Relaxed structures from a DFT study of the gas-phase addition WOF4 + SiCl(CH3)3 → W(Si(CH3)3(O))ClF4

They can include metastable forms and fragments. Learned potentials proposed many of the starting structures.

A free molecule (3 C, 1 Cl, 4 F, 9 H, 1 O, 1 Si and 1 W atoms, singlet), relaxed in ωB97X-D3(BJ):
20
pbc="F F F"
W -0.445 1.449 2.05
C 0.279 -2.204 -0.051
H -0.601 -2.38 0.587
H 1.183 -2.411 0.543
H 0.247 -2.921 -0.887
Si 0.287 -0.465 -0.692
C -1.267 -0.006 -1.592
H -1.358 -0.589 -2.523
H -1.271 1.063 -1.854
H -2.153 -0.209 -0.971
C 1.826 -0.041 -1.635
H 2.727 -0.242 -1.035
H 1.833 1.022 -1.923
H 1.888 -0.644 -2.555
O 0.313 0.529 0.698
Cl -2.121 -0.125 2.196
F 0.848 2.775 2.044
F 0.546 0.571 3.339
F -1.431 2.463 0.852
F -1.33 2.365 3.407
